Calculated properties

Crystal  Space group  Theory  Remark  Result
Ni7Co4Fe  P4/mmm  r2SCAN  -  largest atomic moment 3.13 μB; magnetisation 1.41 T; size of the spin polarisation at Fermi level 61 %; lead of parallel spins over the best other order 40 meV per magnetic atom
FeCuPr2O6  P21/c  r²SCAN+U  4f moments left out  largest atomic moment 3.77 μB; magnetisation 0.30 T; lead of parallel spins over the best other order -190 meV per magnetic atom
Fe13Si3  Pm-3m  r2SCAN  -  largest atomic moment 2.85 μB; magnetisation 2.00 T; size of the spin polarisation at Fermi level 51 %; lead of parallel spins over the best other order 95 meV per magnetic atom
xanthiosite (Ni3As2O8)  P21/c  r²SCAN+U  -  largest atomic moment 1.71 μB; magnetisation 0.00 T; lead of parallel spins over the best other order -8 meV per magnetic atom
GeV2O6  P42/mnm  r²SCAN+U  -  largest atomic moment 0.81 μB; magnetisation 0.00 T; lead of parallel spins over the best other order -9 meV per magnetic atom
Al4V2O9  P-3c1  r²SCAN+U  the magnetic order is undecided  largest atomic moment 1.48 μB
SrCu2O3  Cmmm  r2SCAN  -  largest atomic moment 0.51 μB; magnetisation 0.00 T; lead of parallel spins over the best other order -105 meV per magnetic atom
AlLa2Te  C2/m  r2SCAN  -  largest atomic moment 0.11 μB; magnetisation 0.04 T; size of the spin polarisation at Fermi level 19 %